Calculated properties

| Compound | Symmetry | Functional | Result |
|---|---|---|---|
| Rb4H2IBr | P2/m | r²SCAN with spin–orbit coupling | valence spin splitting 0.00 meV; valence spin splitting coefficient α 0.00 eV Å; conduction spin splitting 0.00 meV; conduction spin splitting coefficient α 0.00 eV Å |
| Aurivillius-phase barium bismuth niobate | - | r²SCAN with spin–orbit coupling | valence spin splitting 0.00 meV; valence spin splitting coefficient α 0.00 eV Å; conduction spin splitting 0.00 meV; conduction spin splitting coefficient α 0.00 eV Å |
| Na3Sc2B3O9 | #167 | r²SCAN with spin–orbit coupling | valence spin splitting 0.00 meV; valence spin splitting coefficient α 0.00 eV Å; conduction spin splitting 0.00 meV; conduction spin splitting coefficient α 0.00 eV Å |
| SnPb3Br6Cl2 | #12 | r²SCAN with spin–orbit coupling | valence spin splitting 0.00 meV; valence spin splitting coefficient α 0.00 eV Å; conduction spin splitting 0.00 meV; conduction spin splitting coefficient α 0.00 eV Å |
| Tl2SrMgCl6 | R-3 | r²SCAN with spin–orbit coupling | valence spin splitting 0.00 meV; valence spin splitting coefficient α 0.00 eV Å; conduction spin splitting 0.00 meV; conduction spin splitting coefficient α 0.00 eV Å |
| LiCsSe | #129 | r²SCAN with spin–orbit coupling | valence spin splitting 0.00 meV; valence spin splitting coefficient α 0.00 eV Å; conduction spin splitting 0.00 meV; conduction spin splitting coefficient α 0.00 eV Å |
| niobium dioxide chloride (NbO2Cl) | #62 | r²SCAN with spin–orbit coupling | valence spin splitting 0.00 meV; valence spin splitting coefficient α 0.00 eV Å; conduction spin splitting 0.00 meV; conduction spin splitting coefficient α 0.00 eV Å |
| Cs2LiCuCl4 | Fddd | r²SCAN with spin–orbit coupling | valence spin splitting 0.00 meV; valence spin splitting coefficient α 0.00 eV Å; conduction spin splitting 0.00 meV; conduction spin splitting coefficient α 0.00 eV Å |
| NbGa2LiO6 | #15 | r²SCAN with spin–orbit coupling | valence spin splitting 0.00 meV; valence spin splitting coefficient α 0.00 eV Å; conduction spin splitting 0.00 meV; conduction spin splitting coefficient α 0.00 eV Å |
| Ga2InNaI4 | #10 | r²SCAN with spin–orbit coupling | valence spin splitting 0.00 meV; valence spin splitting coefficient α 0.00 eV Å; conduction spin splitting 0.00 meV; conduction spin splitting coefficient α 0.00 eV Å |
| Rb4CuAgAs2 | C2/m | r²SCAN with spin–orbit coupling | valence spin splitting 0.00 meV; valence spin splitting coefficient α 0.00 eV Å; conduction spin splitting 0.00 meV; conduction spin splitting coefficient α 0.00 eV Å |
| NaCd2Zn2P3 | R-3m | r²SCAN with spin–orbit coupling | valence spin splitting 0.00 meV; valence spin splitting coefficient α 0.00 eV Å; conduction spin splitting 0.00 meV; conduction spin splitting coefficient α 0.00 eV Å |
| Ba2OTe | Cmcm | r²SCAN with spin–orbit coupling | valence spin splitting 0.00 meV; valence spin splitting coefficient α 0.00 eV Å; conduction spin splitting 0.00 meV; conduction spin splitting coefficient α 0.00 eV Å |
| CsKZnSn | P21/m | r²SCAN with spin–orbit coupling | valence spin splitting 0.00 meV; valence spin splitting coefficient α 0.00 eV Å; conduction spin splitting 0.00 meV; conduction spin splitting coefficient α 0.00 eV Å |
| Cd2MgP2 | #164 | r²SCAN with spin–orbit coupling | valence spin splitting 0.00 meV; valence spin splitting coefficient α 0.00 eV Å; conduction spin splitting 0.00 meV; conduction spin splitting coefficient α 0.00 eV Å |
| Rb3AsO3S | #11 | r²SCAN with spin–orbit coupling | valence spin splitting 0.00 meV; valence spin splitting coefficient α 0.00 eV Å; conduction spin splitting 0.00 meV; conduction spin splitting coefficient α 0.00 eV Å |
| Sr4N2ICl | #166 | r²SCAN with spin–orbit coupling | valence spin splitting 0.00 meV; valence spin splitting coefficient α 0.00 eV Å; conduction spin splitting 0.00 meV; conduction spin splitting coefficient α 0.00 eV Å |
| AgTlNa2Br6 | #146 | r²SCAN with spin–orbit coupling | valence spin splitting 20 meV; valence spin splitting coefficient α 0.29 eV Å; conduction spin splitting 0.00 meV; conduction spin splitting coefficient α 0.09 eV Å |
| Na2KAsO4 | #31 | r²SCAN with spin–orbit coupling | valence spin splitting 0.00 meV; conduction spin splitting 0.00 meV |
| AlPbCl5 | #15 | r²SCAN with spin–orbit coupling | valence spin splitting 0.00 meV; valence spin splitting coefficient α 0.00 eV Å; conduction spin splitting 0.00 meV; conduction spin splitting coefficient α 0.00 eV Å |
| SrLi4N2 | #141 | r²SCAN with spin–orbit coupling | valence spin splitting 0.00 meV; valence spin splitting coefficient α 0.00 eV Å; conduction spin splitting 0.00 meV; conduction spin splitting coefficient α 0.00 eV Å |
| C3H3F3N4 | #14 | r²SCAN with spin–orbit coupling | valence spin splitting 0.00 meV; valence spin splitting coefficient α 0.00 eV Å; conduction spin splitting 0.00 meV; conduction spin splitting coefficient α 0.00 eV Å |
| RbTlGeSe2S | C2/m | r²SCAN with spin–orbit coupling | valence spin splitting 0.00 meV; valence spin splitting coefficient α 0.00 eV Å; conduction spin splitting 0.00 meV; conduction spin splitting coefficient α 0.00 eV Å |
| SnAuLaTe3 | #63 | r²SCAN with spin–orbit coupling | valence spin splitting 0.00 meV; valence spin splitting coefficient α 0.00 eV Å; conduction spin splitting 0.00 meV; conduction spin splitting coefficient α 0.00 eV Å |
| AgY3Ca3Te8 | #166 | r²SCAN with spin–orbit coupling | valence spin splitting 0.00 meV; valence spin splitting coefficient α 0.00 eV Å; conduction spin splitting 0.00 meV; conduction spin splitting coefficient α 0.00 eV Å |
| langbeinite-type Be3Cd2Rb2F12 | - | r²SCAN with spin–orbit coupling | valence spin splitting 2 meV; conduction spin splitting 0.00 meV |
| calcium arsenate (Ca3(AsO4)2) | #12 | r²SCAN with spin–orbit coupling | valence spin splitting 0.00 meV; valence spin splitting coefficient α 0.00 eV Å; conduction spin splitting 0.00 meV; conduction spin splitting coefficient α 0.00 eV Å |
| CdCa2Sb2 | #62 | r²SCAN with spin–orbit coupling | valence spin splitting 0.00 meV; valence spin splitting coefficient α 0.00 eV Å; conduction spin splitting 0.00 meV; conduction spin splitting coefficient α 0.00 eV Å |
| ScSeCl | #59 | r²SCAN with spin–orbit coupling | valence spin splitting 0.00 meV; valence spin splitting coefficient α 0.00 eV Å; conduction spin splitting 0.00 meV; conduction spin splitting coefficient α 0.00 eV Å |
| Cs2CdV2O6Cl2 | Cm | r²SCAN with spin–orbit coupling | valence spin splitting 0.00 meV; conduction spin splitting 2 meV |
| gallium oxychloride (GaOCl) | #59 | r²SCAN with spin–orbit coupling | valence spin splitting 0.00 meV; valence spin splitting coefficient α 0.00 eV Å; conduction spin splitting 0.00 meV; conduction spin splitting coefficient α 0.00 eV Å |
| C16H13N3O | #7 | r²SCAN with spin–orbit coupling | valence spin splitting 0.00 meV; conduction spin splitting 0.00 meV |